Calculated properties

| Formula | Case | Theory | Remark | Electromechanical coupling factor kt² [%] |
|---|---|---|---|---|
| wurtzite GaN with Mg on 16.7% of the cation sites and Ti on 16.7% of the cation sites | (0001) film at +2% biaxial strain, one quasi-random Ga32Mg8Ti8N48 cell | LDA | not checked against measurements | 9.2 |
| ZnS (wurtzite), Cd content 41.7% of cation sites | σ = 0, single SQS configuration, Zn₂₈Cd₂₀S₄₈ | r²SCAN+rVV10 | not checked against measurements | 1.2 |
| wurtzite-type Zn₀.₆₇Mg₀.₃₃O containing Sc at 8.33% of cation sites and charge-balancing cation vacancies at 4.17% of cation sites | σ = 0, single SQS configuration, Zn₂₆Mg₁₆Sc₄O₄₈ | GGA-PBEsol | not checked against measurements; functionals disagree widely | 26.0 |
| BeO (wurtzite), Zn content 25% of cation sites | σ = 0, single SQS configuration, Be₃₆Zn₁₂O₄₈ | r²SCAN+rVV10 | not checked against measurements | 1.3 |